Computed values

WRu3 (P63/mmc) by WC (remark: doubtful: it includes the strain energy of another functional's geometry) => enthalpy of formation -0.07 eV per atom